Calculated properties

[PET-MAD-S 1.6 (machine-learned potential)] Si6GeCSn4 (space group C2), (001) plane strained biaxially by +1.2% (remark: without LO-TO splitting): top zone-centre optical mode = 581 cm⁻¹
[PBEsol] MgSc2GeO6 (space group R3): second-order elastic constant C33 = 234.4 GPa, second-order elastic constant C44 = 84.18 GPa, ν (Hill average) = 0.284, polycrystalline P-wave velocity = 7.927 km s⁻¹, S-wave velocity of the polycrystalline material = 4.355 km s⁻¹, Debye temperature from elastic constants = 658.5 K